Simulation summary

[LAK on r2SCAN geometries] a-In–Ga–Zn–O with cation ratio In:Ga:Zn = 3:1:2, O atom (bonded to 2 In and 2 Zn; 3.37 Å from the defect) (the lower in coupling of 2 such) at an O vacancy holding one H (charge +1; as H on metal; the missing O was bonded to 3 In; nearest metals In at 2.1 Å, In at 2.2 Å, In at 2.6 Å, Zn at 3.3 Å and Zn at 3.5 Å) (remark: such values missed their lab check; a learned potential made the glass): ¹⁷O quadrupole coupling C_Q (eQV_zz/h) = -1.72 MHz
[PBEsol] alpha-germanium, N substitutional next to a P substitutional (NGe–PGe), at the experimental lattice parameters, charge state 0, C_3v symmetry: ⟨d(N–Ge)⟩ (defect N, 3 neighbors, 64-site cell, 1 k-point) = 1.942 Å, ⟨d(P–Ge)⟩ (defect P, 3 neighbors, 64-site cell, 1 k-point) = 2.368 Å
[r2SCAN+rVV10] zinc blende GaN, stress-free (remark: not checked against measurements): energy difference from the wurtzite phase, E − E_wurtzite = 13.7 meV per formula unit
[r2SCAN+rVV10] oxygen-deficient Y-doped rutile TiO2 (2 Ti-site Y and 1 O vacancy in 8 f.u.), epitaxial (110) film at 0% biaxial strain, lowest in energy of the configurations tested, Imm2, referred to ideal rutile axes, a ≤ b (remark: not checked against measurements; for one orientation of the dopants): a-axis lattice constant = 4.746 Å, unit-cell edge length b = 4.746 Å, lattice parameter c = 3.143 Å, formula-unit volume = 35.20 Å^3, maximum deviation from 90° of the angles between lattice vectors = 6.1 °
[scalar-relativistic Hartree-Fock] an isolated pair of neutral Cr and Os atoms, lowest electronic state found, relative to the separate atoms (remark: not checked against measurements): V(r = 0.3 Å) = 10089.0 eV, V(r = 0.35 Å) = 6719.0 eV, V(r = 0.4 Å) = 4568.3 eV, V(r = 0.45 Å) = 3188.9 eV, V(r = 0.5 Å) = 2289.5 eV, V(r = 0.6 Å) = 1249.4 eV
[r²SCAN] Co on the Al site at the coincidence interface between CoAl(110) and Si-terminated 3C-SiC(111), most stable site, antisite density one per 0.90 nm², cells matched 8:11 at the surfaces, in-plane twist 12.4°, SiC strains 3.1% and -3.3% (remark: an idealized interface, with no sites tried inside the SiC; the host has moments that may be an artifact; the interface was relaxed in a higher electronic state): closest Co-Si contact of the antisite atom = 2.28 Å, distance from the Co antisite atom to the nearest other Co atom = 2.39 Å, closest Co-Al contact of the antisite atom = 2.75 Å, net Bader charge of the antisite Co = -0.32 e, μ_Hirshfeld of the Co antisite = 1.61 Bohr magnetons, Voronoi polyhedron volume, Co antisite = 11.8 Å^3
[r2SCAN-D4//PBE0-D3(BJ)] gas-phase reaction TaO(NEtMe)3 → TaO(NEtMe)2 + NEtMe (remark: not checked against measurements): BDE at 298 K = 355.1 kJ mol⁻¹
[transition-state theory on r2SCAN+rVV10 (no better than guessing on published processes)] uncovered Cu(111) compared with a SiOCH surrogate, methylated amorphous SiO2 carrying 2.8 Si-bound CH3 and 1.4 OH per nm², initial uptake of bis(ethylcyclopentadienyl)ruthenium after the inhibitor acetic acid (100 Pa; a full layer wherever it stays), precursor partial pressure 10 Pa (remark: this method missed its lab check on sticking probabilities; first steps on ideal surfaces, not a film's selectivity; one patch of a glass that a learned potential made; the slab may have a lower form; this approach missed its lab check on selectivity; uptake on Cu(111) is rough): log10 of the uptake selectivity for Cu(111) over SiOCH (ratio of rates) at 150 °C = -23.8, log10 of the uptake selectivity for Cu(111) over SiOCH (ratio of rates) at 250 °C = -20.2, log10 of the uptake selectivity for Cu(111) over SiOCH (ratio of rates) at 350 °C = -17.6
[r2SCAN+rVV10//rev-vdW-DF2] reaction Ru(acac)2* → Ru(CH3C(O)CC(CH3)O)(acac)* + H* on Al-terminated RuAl(100), acac: acetylacetonate (remark: the same calculation in rev-vdW-DF2 missed its lab check; the barrier may be too low, as DFT didn't follow the whole path): activation barrier relative to the adsorbed reactant = 2.14 eV
[PBE0-D3(BJ)//ωB97X-D3(BJ)] gas-phase dissociation (SiMeCl2)2 → CH3SiCl2SiCl2CH2 + H, parent molecule: 1,1,2,2-tetrachloro-1,2-dimethyldisilane (remark: not checked against measurements): energy required to break the bond at T = 0 K = 4.21 eV
[rev-vdW-DF2] Ir(acetylacetonate)(CO)2 adsorbate on the Ir(111) slab, acac: acetylacetonate: shortest iridium-iridium bond from adsorbate to surface = 2.57 Å, nearest surface Ir distance from adsorbate C = 1.96 Å, longest C-C bond length in the adsorbate = 1.50 Å, longest Ir-O bond length in the adsorbate = 2.04 Å, longest C-O bond length in the adsorbate = 1.29 Å, intramolecular Ir–C bond length of the adsorbed species = 2.06 Å
[vdW-DF2] tricarbonyl(2,3-dimethylbutadiene)ruthenium adsorbed on Ru(0001), with a quarter layer of O in hcp hollows (2×2), coverage 0.99 per nm², reacted: split into RuC8H10O2 (on Ru) and CO (on Ru), 1 Ru-C bond opened (remark: not checked against measurements; other products may be lower): adsorption energy of the reacted state relative to the gas-phase molecule (negative if exothermic) = -1.40 eV
[r2SCAN + T-matrix and Boltzmann transport] cubic gallium phosphide, interstitial Mg (Mg(i)), charge state +2, free-carrier scattering neglected, defect concentration 1 × 10²⁰ cm⁻³ (remark: this method missed its lab check on dopants that give free carriers; the defect's scattering is probably a little low): average phonon-defect scattering rate at 0.5 THz = 0.0036 ns⁻¹, average phonon-defect scattering rate at 1 THz = 0.078 ns⁻¹, average phonon-defect scattering rate at 1.5 THz = 0.64 ns⁻¹, average phonon-defect scattering rate at 2 THz = 4.0 ns⁻¹, average phonon-defect scattering rate at 3 THz = 61 ns⁻¹
[r2SCAN+rVV10] amorphous SiO2 surface with an OH density of 4.1 nm⁻², etch step (*O)3Si(OH) + HF(g) + H2O(g) → (*O)2SiF(OH) + *OH + H2O(g) (HF breaking the Si-O back bond, with H2O as the proton's relay), at one SiO₄ unit with initial-state Si–O distances of 1.59, 1.61, 1.64 and 1.65 Å, lateral cell area 1.45 nm² (remark: one patch of a glass that a learned potential made; one site of one small amorphous model; the surface is metastable, as it has a lower form): transition-state Bader charge of the reacting Si atom = 3.36 e, transition-state Bader charge of the reacting F atom = -0.85 e
[r²SCAN] rocksalt magnesium oxide, substitutional Ag impurity at the Mg site (AgMg), most stable geometry for each charge state (remark: not checked against measurements): (+/0) thermodynamic transition level above the valence band edge = 1.15 eV, rate of change with pressure of E_T − E_V for the (+1/0) level = 11 meV/GPa, pressure derivative of the (+1/0) level depth below the conduction-band minimum = 50 meV/GPa
[rev-vdW-DF2] clean monoclinic ZrO2(-111), ordered monolayer of the phosphonic acid C2H7O3P (R-PO(OH)2 → RPO3H* + H*, R = ethyl, H* on a surface anion), molecules packed at 2.25 per nm², 1 to a cell (remark: not checked against measurements; protons moved, so the layer isn't quite the equation's product): grafting energy per molecule from the vapour onto the ungrafted surface (favourable when negative) = -3.51 eV, area-normalised energy of reaction between the uncoated substrate and the vapour (negative when exothermic) = -7.9 eV/nm²
[B2GP-PLYP-D3(BJ)//ωB97X-D3(BJ)] the gas-phase ion-pair formation e⁻ + GaF → Ga⁺ + F⁻ + e⁻ (remark: not checked against measurements): E_th (thermochemical, 0 K) = 8.57 eV
[rev-vdW-DF2 on r2SCAN+rVV10 geometries] Si36F8O68 model of FSG (SiOF) containing 7 atom % F, reaction Si-F + H2O → Si-OH + HF of one molecule with one Si-F bond, single site chosen for low product energy, bond length: 1.58 Å, attacked Si coordination: 1 F + 3 O, leaving F coordination: 1 Si (remark: not checked against measurements; the glass is a bond-switching model): energy of the unreacted molecule adjacent to the bond vs. the isolated molecule and guest-free glass = -0.53 eV
[LAK on r2SCAN geometries] amorphous In-Ga-Zn oxide (In:Ga:Zn = 2:3:1), H atom (neighbours Ga at 1.61 Å (which has 4 O), In at 2.19 Å (5 O); nearest O at 2.49 and 2.59 Å) at an O vacancy holding one H (charge +1; as H on metal; the missing O was bonded to 1 In and 2 Ga; nearest metals Ga at 1.8 Å, In at 2.2 Å, Ga at 2.9 Å, Ga at 3.4 Å and Ga at 3.6 Å) (remark: such values missed their lab check, which had only other elements; a learned potential made the glass; includes a lasting rearrangement of the glass): ²H QCC (C_Q) = 0.064 MHz, asymmetry parameter η of the electric field gradient tensor = 0.31
[B3LYP-D4/C-PCM] the aqueous oxidation of the Si-Si bond of SiH(GeH3)(SiH3)-SiH3 (a cluster model of SiGe) by H2O2, 3 further explicit waters, etchant at 1 mol/L, multistep oxidation (remark: this method missed its lab check): rise in G at 25 °C evaluated between the same two points as the ωB97M-V barrier = 132.9 kJ mol⁻¹
[r2SCAN on r2SCAN+rVV10 geometries] Al substituting for Hf paired with an O vacancy at the 180° domain wall on (100) in polar orthorhombic (Pca2₁) HfO2, wall: tetragonal pattern retained and polar layers in register, charge: +1, defect positions: (0, 0, 0) and (0.25, -0.25, 0.25) in nonpolar parent cell, site: O (CN 3), wall area per complex: 51 Å² (remark: not checked against measurements; uncorrected for its images' field, which can attract the wall): defect energy offset between the two domains, magnitude = 0.671 eV
[ωB97M-V/SMD//B3LYP-D4 with 12 explicit outer waters] equilibrium C2H3O3⁻(aq) ⇌ C2H2O3²⁻(aq) + H⁺(aq), ligand, in any protonation state: glycolate (remark: the method's mean absolute error on like measurements is 1.1 log units): acid dissociation constant (pKa) at 25 °C = 15.3, ΔG°_rxn(25 °C) = 87.1 kJ mol⁻¹
[HSE06-D3(BJ)//r2SCAN+rVV10] monoclinic HfO2(-111) with hydroxyl coverages of 2.3 OH/nm² (terminal) and 2.3 OH/nm² (bridging), reaction O-H* + SiMe3(NMe2) → O-SiMe3* + HNMe2 (first ligand exchange), surface cell area 1.31 nm² (remark: not checked against measurements): E_ads before reaction (negative = bound) = -1.32 eV
[PBEsol ΔSCF on r2SCAN+rVV10 geometries] bare CoSi2(111), ending in a Si-Co-Si trilayer, C atom (in C6H16NSi; bonded to 3 H and C; one of 4 alike) of reacted SiH3(NiPr2) (split into C6H16NSi (on Co and Si) and H (on Co and Si)), coverage 0.91 per nm² (remark: its lab check passed, but had no case like this; other products may be lower): C 1s binding energy (referenced to the Fermi level, calibrated to one measured line) = 284.38 eV